First-principles data

[transition-state theory on ωB97M-V//r2SCAN+rVV10] model SiOCH: methylated a-SiO2, 2.8 Si-CH3 nm⁻², 1.4 OH nm⁻², MoO2Cl2 adsorbed on a full inhibitor layer of (dimethylamino)trimethylsilane (bound by SiMe3(NMe2) + H* → SiC3H9* + C2H7N; 0.7 per nm²), 1.45 nm² supercell, gas pressure 10 Pa (remark: not checked against measurements; one patch of a glass that a learned potential made; the slab may have a lower form; with estimated vibrations): log10(θ) at adsorption-desorption equilibrium for the intact molecule, 400 °C, reactions ignored = -9.7
[transition-state theory on rev-vdW-DF2//r2SCAN+rVV10] bare W(110), bis(ethylcyclopentadienyl)ruthenium adsorbed on a full inhibitor layer of ethanol (bound by EtOH → C2H5O* + ½ H2; 6.7 per nm²), 1.48 nm² cell, gas at 10 Pa (remark: not checked against measurements; with estimated vibrations): log10(θ) at adsorption-desorption equilibrium for the intact molecule, 250 °C, reactions ignored = -9.7
[transition-state theory on r2SCAN+rVV10] amorphous Si3N4 film surface with NH2 and NH site densities of 4.3 and 4.3 nm⁻², respectively, MoO2Cl2 adsorbed on a full inhibitor layer of HCOOH (bound by HCOOH + NH2* → CHO2* + NH3; 4.3 per nm²), less one molecule per cell,, 1.16 nm² supercell, gas pressure 10 Pa (remark: not checked against measurements; one patch of a glass that a learned potential made; the slab has a lower form; with estimated vibrations): log10(θ) at adsorption-desorption equilibrium for the intact molecule, 400 °C, reactions ignored = -4.2